Simulation summary

With r2SCAN, we obtain for La4BiO4I (C2/m) a net magnetic moment of 0.00 μB/atom.
With r2SCAN, we obtain for monoclinic LuBeScHfO₆ (P2₁) a net magnetic moment of 0.00 μB/atom.
Calculations on AlNbO3 (Pmn21) with r2SCAN yield a net magnetic moment of 0.00 μB/atom.
With r2SCAN, we obtain for CrRu5B12 (P-6m2) a net magnetic moment of 0.00 μB/atom.
With r2SCAN, we obtain for Hf18Rh2Bi7 (P-62m) a net magnetic moment of 0.00 μB/atom.
Calculations on tetragonal Cu₄Al₄Si₇P₁₂Se₄ (P4̄) with HSE06 yield a net magnetic moment of 0.00 μB/atom.
Calculations on tetragonal Nb₂Mo₃Ge₃ (I4/m) with r2SCAN yield a net magnetic moment of 0.00 μB/atom.
Calculations on Nd2PdPtO5 (P42/m) with r2SCAN (remark: 4f moments left out) yield a net magnetic moment of 0.00 μB/atom.
Calculations on monoclinic CuPt₂RhO₆ (C2/m) with r²SCAN+U yield a net magnetic moment of 0.00 μB/atom.
With r²SCAN+rVV10, we obtain for monoclinic MgCdZn₂Te₄ (Pm) a net magnetic moment of 0.00 μB/atom.
Calculations on tetragonal ordered Mg₀.₅Cd₀.₅I₂ (I4̄) with r2SCAN yield a net magnetic moment of 0.00 μB/atom.
With r²SCAN+rVV10, we obtain for trigonal Al₇Sn₂GeSiSb₇ (P3m1) a net magnetic moment of 0.00 μB/atom.
With HSEsol, we obtain for CsSmSiS4 (P212121) (remark: 4f moments left out) a net magnetic moment of 0.00 μB/atom.
Calculations on MgSbSe2I (P21/m) with HSE06+D3 yield a net magnetic moment of 0.00 μB/atom.
Calculations on Tm2Te3 (Fddd) with r²SCAN+rVV10 (remark: 4f moments left out) yield a net magnetic moment of 0.00 μB/atom.
Calculations on orthorhombic Bi₂Fe₄O₉ (Pbam) with r²SCAN+U yield a net magnetic moment of 0.00 μB/atom.
Calculations on orthorhombic CaLaAlSi₂ (Pnma) with PBEsol yield a net magnetic moment of 0.00 μB/atom.
With HSE06, we obtain for garnet-type Li₃La₃Te₂O₁₂ a net magnetic moment of 0.00 μB/atom.
Calculations on monoclinic Na₆Tb₈O₁₂(O₂)₃ (P2₁/c) with r²SCAN0 (remark: 4f moments left out) yield a net magnetic moment of 0.00 μB/atom.
With r2SCAN, we obtain for hexagonal Re₂B (P6₃/mmc) a net magnetic moment of 0.00 μB/atom.
With r²SCAN+rVV10, we obtain for monoclinic Cu₆HfTaTe₇I (Cm) a net magnetic moment of 0.00 μB/atom.
With r2SCAN, we obtain for cubic ordered Mg₀.₇₅Hg₀.₂₅ (Pm3̄m) a net magnetic moment of 0.00 μB/atom.
Calculations on tetragonal NaCaN₄ (I4₁/amd) with PBEsol yield a net magnetic moment of 0.00 μB/atom.
Calculations on tetragonal Ru₂Si (I4/mmm) with r2SCAN yield a net magnetic moment of 0.00 μB/atom.